Calculated properties

a-SiO$_{2}$ carrying 1.4 free OH nm⁻², ligand transfer O* + COF2 → O-COF* + F*, which hands F to a top Si atom (originally bonded to 4 O), 1.45 nm² cell | ωB97M-V//r2SCAN+rVV10 (remark: not checked against measurements; one patch of a glass that a learned potential made; the site is in a strained three-membered ring; the surface is metastable, as it has a lower form) | E$_{ads}$ before reaction (negative = bound): -0.37 eV | reaction energy referenced to the separated reactants: -2.22 eV
clean Ge(001) 2×1, reaction AsCl3(g) → AsCl2* + Cl* (dissociative adsorption; the two halves go to the two atoms of one dimer) at whichever two nearby dimer atoms give the lowest path (bare Ge and bare Ge), 2.56 nm² cell | r2SCAN+rVV10 (remark: not checked against measurements) | E$_{ads}$ before reaction (negative = bound): -0.66 eV | energy of reaction, from isolated reactants to product: -2.51 eV
Si(110) surface with each topmost Si atom bonded to one F atom, etch step (*Si)(*SiF)2SiF + F2(g) → (*Si)(*SiF)SiF2 + *SiF2 (F2 breaking the Si-Si chain bond), 1.25 nm² cell | HSE06-D3(BJ)//r2SCAN+rVV10 with a CCSD(T) cluster correction (remark: not checked against measurements) | adsorption energy E$_{ads}$ before reaction (negative = exothermic): -0.08 eV
(0001) surface of β-Si$_{3}$N$_{4}$ covered by 6.0 NH$_{2}$ and 6.0 NH per nm², reaction Co(CO)3(NO) → Co(CO)2(NO)* + CO (neutral ligand's displacement), 1.50 nm² cell | r2SCAN+rVV10 (remark: not checked against measurements) | E$_{ads}$ before reaction (negative = bound): -0.43 eV | energy of the separated products relative to the separated reactants: 0.30 eV | reaction energy ΔE, separated reactants → adsorbed products (before desorption): 0.04 eV | energy cost of desorbing the gaseous product from the surface: 0.26 eV